We ran r2SCAN+rVV10 on a shorted capacitor of tetragonal (P4mm) PbTiO3 (001) between Ag(001) electrodes (16 cation planes thick, ending in TiO2 below and PbO above, fcc Ag strained to fit the film, abrupt single-domain model, polarized toward the top interface, reached by spontaneous reversal from the opposite polarity, planes counted from the interface that the polarization points away from) (remark: not checked against measurements; the electrode is strained by up to 5.0%) and found that its layer-averaged cation Bader charge (cation layer 1) is 2.24 e, its layer-averaged cation Bader charge (cation layer 2) is 1.44 e, its layer-averaged cation Bader charge (cation layer 3) is 2.30 e, its layer-averaged cation Bader charge (cation layer 4) is 1.43 e, its layer-averaged cation Bader charge (cation layer 5) is 2.30 e and its layer-averaged cation Bader charge (cation layer 6) is 1.43 e.
When a shorted Hf<sub>0.5</sub>Zr<sub>0.5</sub>O<sub>2</sub>-based FeCAP (Pca21 phase, (001) orientation) with Ni(001) electrodes (10-cation-layer ordered-alloy film, fcc Ni coherently strained to it, single domain, atomically abrupt interfaces, cubic fluorite as the polarization reference, P pointing from layer 1 to the last layer) is calculated with r2SCAN+rVV10 (remark: not checked against measurements), the layer-averaged cation Bader charge (cation layer 1) is 2.58 e, the layer-averaged cation Bader charge (cation layer 2) is 2.67 e, the layer-averaged cation Bader charge (cation layer 3) is 2.67 e, the layer-averaged cation Bader charge (cation layer 4) is 2.67 e, the layer-averaged cation Bader charge (cation layer 5) is 2.67 e and the layer-averaged cation Bader charge (cation layer 6) is 2.67 e.
We ran r2SCAN+rVV10 on a ferroelectric Pca2_1 ZrO<sub>2</sub>(001) film sandwiched between Ti-terminated TiN(111) electrodes under short-circuit conditions (8 cation planes thick, rock-salt TiN strained to fit the film, abrupt single-domain model, polarization counted from cubic fluorite, with 1 O added for each outermost cation at its top interface, polarized away from the top interface, planes counted from the interface that the polarization points away from) (remark: not checked against measurements) and found that its layer-averaged cation Bader charge (cation layer 1) is 2.67 e, its layer-averaged cation Bader charge (cation layer 2) is 2.68 e, its layer-averaged cation Bader charge (cation layer 3) is 2.68 e, its layer-averaged cation Bader charge (cation layer 4) is 2.68 e, its layer-averaged cation Bader charge (cation layer 5) is 2.68 e and its layer-averaged cation Bader charge (cation layer 6) is 2.68 e.
We ran r2SCAN+rVV10 on a shorted Hf<sub>0.5</sub>Zr<sub>0.5</sub>O<sub>2</sub>-based FeCAP (Pca21 phase, (111) orientation) with Ir(111) electrodes (6 cation planes thick, ordered alloy, fcc Ir strained to fit the film, abrupt single-domain model, polarization counted from cubic fluorite, with 1 O added for each outermost cation at its top interface, polarized toward the top interface, planes counted from the interface that the polarization points away from) (remark: not checked against measurements) and found that its layer-averaged cation Bader charge (cation layer 1) is 2.61 e, its layer-averaged cation Bader charge (cation layer 2) is 2.67 e, its layer-averaged cation Bader charge (cation layer 3) is 2.67 e, its layer-averaged cation Bader charge (cation layer 4) is 2.67 e, its layer-averaged cation Bader charge (cation layer 5) is 2.67 e and its layer-averaged cation Bader charge (cation layer 6) is 2.63 e.
We ran r2SCAN+rVV10 on a shorted capacitor of polar (Pca21) Hf0.5Zr0.5O2 (001) between O-ended RuO2(100) electrodes (8 cation planes thick, ordered alloy, rutile RuO2 strained to fit the film, abrupt single-domain model, polarization counted from cubic fluorite, with 1/2 H added for each outermost cation at its top interface, polarized away from the top interface, planes counted from the interface that the polarization points away from) (remark: not checked against measurements) and found that its layer-averaged cation Bader charge (cation layer 1) is 2.66 e, its layer-averaged cation Bader charge (cation layer 2) is 2.67 e, its layer-averaged cation Bader charge (cation layer 3) is 2.67 e, its layer-averaged cation Bader charge (cation layer 4) is 2.67 e, its layer-averaged cation Bader charge (cation layer 5) is 2.67 e and its layer-averaged cation Bader charge (cation layer 6) is 2.67 e.
We ran r2SCAN+rVV10 on a shorted capacitor of tetragonal (P42/nmc) HfO2 (100) between RuAl(110) electrodes (8 cation planes thick, clamped to the polar phase's lattice, pseudocubic indices, fourfold axis in the plane along the polar phase's long axis, CsCl-type RuAl strained to fit the film, abrupt single-domain model, planes counted from an interface, mean of both sides) (remark: not checked against measurements; the film's middle turned polar) and found that its layer-averaged cation Bader charge (cation layer 1) is 2.42 e, its layer-averaged cation Bader charge (cation layer 2) is 2.65 e, its layer-averaged cation Bader charge (cation layer 3) is 2.65 e and its layer-averaged cation Bader charge (cation layer 4) is 2.66 e.
When a shorted capacitor of wurtzite Al0.67Sc0.33N (0001) between Al(111) electrodes (8 cation planes thick, ordered alloy with zigzag chains of the rarer cation, fcc Al strained to fit the film, abrupt single-domain model, polarized from bottom to top, with one N vacancy in the layer of cation plane 6 from the bottom, one per 55 Å², neutral cell, planes counted from the interface that the polarization points away from) is calculated with r2SCAN+rVV10 (remark: not checked against measurements; an electrode reconstructed), the layer-averaged cation Bader charge (cation layer 1) is 2.22 e, the layer-averaged cation Bader charge (cation layer 2) is 2.23 e, the layer-averaged cation Bader charge (cation layer 3) is 2.23 e, the layer-averaged cation Bader charge (cation layer 4) is 2.23 e, the layer-averaged cation Bader charge (cation layer 5) is 2.12 e and the layer-averaged cation Bader charge (cation layer 6) is 2.07 e.
When a polar Pca2_1 ZrO<sub>2</sub>(111) slab between the (0001) faces of two ruthenium electrodes shorted together (6 cation planes thick, hcp Ru strained to fit the film, abrupt single-domain model, polarization counted from cubic fluorite, with 1/2 N added for each outermost cation at its top interface, polarized away from the top interface, planes counted from the interface that the polarization points away from) is calculated with r2SCAN+rVV10 (remark: not checked against measurements), the layer-averaged cation Bader charge (cation layer 1) is 2.64 e, the layer-averaged cation Bader charge (cation layer 2) is 2.68 e, the layer-averaged cation Bader charge (cation layer 3) is 2.68 e, the layer-averaged cation Bader charge (cation layer 4) is 2.68 e, the layer-averaged cation Bader charge (cation layer 5) is 2.68 e and the layer-averaged cation Bader charge (cation layer 6) is 2.53 e.